First-principles data

Task: estimate the DFT-PBEsol result for the (10-11) surface of 3R-CaSi2 (space group R-3m) (6.5 Å film).
Answer: avg. NN distance rNN 2.563 Å, slab thickness between the outermost nuclei 4.173 Å and min. internuclear distance 2.361 Å

Task: estimate the DFT-PBE result for a neutral O vacancy (5-fold site) in MgV2O6 (space group C2/m) (27-atom cell).
Answer: computed largest spacing between adjacent energy levels near the Fermi level 1.596 eV and computed highest occupied to lowest unoccupied eigenvalue gap 0.185 eV